crystal & space group & theory & electron-phonon resistivity at 300 K [μΩ cm] & lab value \\
\hline
La2Ru3RhGe4 & P-4m2 & DFT (r2SCAN) & 25.0 & - \\
Ag$_2$Au$_3$ & I4/mmm, No. 139 & PBEsol + SOC & 3.1 & - \\
MnCo2Al3 & P4/mmm & DFT-PBEsol & 15.0 & - \\
LaRh$_6$Ge$_4$ & P$\bar{6}$m2, No. 187 & DFT (r2SCAN) & 28.0 & - \\
HfAuGa & P$\bar{6}$m2, No. 187 & DFT (r2SCAN) & 53.0 & - \\
Ba$_4$Bi$_3$ & I$\bar{4}$3d, No. 220 & DFT (r2SCAN) & 200.0 & - \\
Hf2V3Ni & R-3m & DFT (r2SCAN) & 64.0 & - \\
NbMoNi$_6$ & Pmm2, No. 25 & DFT (r2SCAN) & 29.0 & - \\
Fe7Ni & Im-3m & DFT-PBEsol & 8.5 & - \\
YRh$_4$Si$_2$ & Pnma, No. 62 & DFT-PBEsol & 63.0 & - \\
ScNi$_4$Si & Cmmm, No. 65 & DFT (r2SCAN) & 15.0 & - \\
ThNi$_2$B$_2$C & I4/mmm, No. 139 & PBEsol + SOC & 23.0 & - \\
La2MgCu2 & P4/mbm & DFT (r2SCAN) & 79.0 & - \\
Y$_2$VIr$_3$ & R$\bar{3}$m, No. 166 & DFT (r2SCAN) & 17.0 & - \\
LaPtSi$_2$ & Cmcm, No. 63 & DFT (r2SCAN) & 19.0 & - \\
L12 VPd$_3$ & - & DFT-PBEsol & 34.0 & - \\
ScPt$_5$Si & P4/mmm, No. 123 & DFT (r2SCAN) & 9.7 & - \\
Zr$_2$InC MAX phase & - & DFT (r2SCAN) & 15.0 & - \\
PtSi & Cmcm & PBEsol + SOC & 26.0 & PtSi (Pnma): resistivity = 28 μΩ cm \\
antiperovskite Mn3PdN & Pm-3m & DFT-PBEsol & 71.0 & - \\
Y$_4$Rh$_7$Sn$_6$ & Im$\bar{3}$m, No. 229 & PBEsol + SOC & 40.0 & - \\
orthorhombic PtGe & - & PBEsol + SOC & 27.0 & - \\
Li$_3$Hg & Fm$\bar{3}$m, No. 225 & DFT (r2SCAN) & 21.0 & - \\
LiRh$_2$Si$_2$ & P4/mbm, No. 127 & DFT (r2SCAN) & 25.0 & - \\
Co$_3$InN & Pm$\bar{3}$m, No. 221 & DFT-PBEsol & 29.0 & - \\
Ta5Sb4 & I4/m & PBEsol + SOC & 52.0 & - \\
hcp Ni & P6$_3$/mmc, No. 194 & DFT-PBEsol & 2.4 & Ni (Fm-3m): resistivity = 6.85 μΩ cm (298 K, 99.95% Ni + Co) \\
orthorhombic WP$_2$ & - & PBEsol + SOC & 38.0 & - \\
Hf$_2$Ni & I4/mcm, No. 140 & DFT (r2SCAN) & 110.0 & - \\
La$_4$RuRh$_2$ & C2/m, No. 12 & DFT (r2SCAN) & 71.0 & - \\
Y$_2$AgS & Cmcm, No. 63 & DFT (r2SCAN) & 41.0 & - \\
Pt$_7$Sb & Fm$\bar{3}$m, No. 225 & DFT (r2SCAN) & 57.0 & - \\